Compound & System & Method & Remark & C_Q(¹⁷O) [MHz] \\
\hline
amorphous InGaZnO4 & O atom (bonded to 2 In, 1 Ga and 1 Zn; 3.46 Å from the defect) at interstitial H (charge -1; as H on metal; nearest metals Zn at 1.6 Å, Zn at 1.7 Å, In at 3.2 Å, In at 3.2 Å and Ga at 3.3 Å) & LAK on r²SCAN geometries & such values missed their lab check; a learned potential made the glass; usually not the lowest form at this charge & -1.60 \\